Computed values

compound & symmetry & system & functional & calculated bandgap energy [eV] \\
\hline
ordered In0.4Al0.6P0.6As0.4 & Cm & (010) surface plane, 8.1-Å-thick slab & HISS+SOC & 2.2 \\
As1 La1 Pt1 & - & film with its surfaces parallel to the (110) planes, about 7 Å thick, orientation given in the ordered crystal's axes, with europium in place of the outermost lanthanum & hybrid DFT (HSE06) & 0.0 \\
Au1 Bi1 O2 & P2_1/m & (110) surface plane, 9.2-Å-thick slab & HISS & 2.7 \\
Cs2 F1 Ga1 H4 & P4/mmm & - & hybrid DFT (HSE06) & 1.9 \\